Simulation summary

Crystal	Symmetry	Case	Theory	Remark	Result	experiment
Pt3NiGe4	Pm	-	r2SCAN meta-GGA	-	unit-cell edge length a 5.620 Å; unit-cell parameter b 3.658 Å; length of lattice vector c 6.103 Å; density 12.37 g/cm³; avg. NN distance r_NN 2.443 Å; conventional unit cell angle β 90.04 °	-
ordered Mn8Sn0.5Ge0.5	C2/m	+3.6% uniaxial strain along [010]	r2SCAN meta-GGA	-	first-shell Ge bond distance (max.) 2.652 Å; average lateral strain -1.167 %	-
TaSiC2	P-4m2	-	PET-MAD-S 1.6 (machine-learned potential)	without LO-TO splitting	top zone-centre optical mode 763 cm⁻¹	-
Y3Cu3AlIn2	Amm2	Amm2 order with 67% unlike pairs	BEEF-vdW	-	calculated bandgap 0.00 eV	-
Cu3InSe6	Cmmm	-	MACE-MPA-0 (machine-learned potential)	-	compression modulus 60 GPa	-
Ba2Mg2As2O	I4/mmm	-	MACE-MPA-0 (machine-learned potential)	without LO-TO splitting	top zone-centre optical mode 291 cm⁻¹	-
Ta2TiCo9	R3m	-	DFT-LDA	-	near-Fermi-level density of states (DOS, window half-width ≈ 0.4 eV) 1.285 states/eV per atom	-
HfSn2PtS8	P3m1	-	r2SCAN+rVV10	-	hole conductivity effective mass (directional harmonic mean) 2.095 m_0; median energy of optical transitions 4.787 eV	-
TiSn4C5	P3m1	-	r2SCAN+rVV10	-	lowest photon energy hν with α ≥ 10 μm⁻¹ 2.307 eV; reflectance R at λ = 589 nm 33.64 %; n(589 nm) 3.752; imaginary part of the refractive index at 589 nm 0.187; n(193 nm) 2.187; imaginary part of the refractive index at 193 nm 2.134	-
MgZnPbCrO6	R3	-	DFT-LDA	-	hole conductivity effective mass (directional harmonic mean) 1.234 m_0	-
Cd3ZnSeTe3	P3m1	-	DFT-LDA	-	median energy of optical transitions 4.072 eV	-
RbCuAlF6	P312	-	GGA-PBEsol	doubtful: the average over energy may be far from the value at the Fermi level itself, and can even change the other way	near-Fermi-level density of states (DOS, window half-width ≈ 0.2 eV) 0.582 states/eV per atom	-
CsTlRuF6	F-43m	-	PBEsol+DMFT	-	calculated bandgap 1.55 eV	-
Mn4N	Pm-3m	-	r2SCAN meta-GGA	-	magnetization M 2.80 μB per atom	saturation moment per atom 0.234 μB (ε, 77 K)
Ba2TiO3F2	P4/nmm	-	SevenNet-l3i5 (machine-learned potential)	without LO-TO splitting	top zone-centre optical mode 868 cm⁻¹	-
TlCoF6	R-3	-	PBEsol+SOC	doubtful: the average over energy may be far from the value at the Fermi level itself, and can even change the other way	near-Fermi-level density of states (DOS, window half-width ≈ 0.2 eV) 0.709 states/eV per atom	-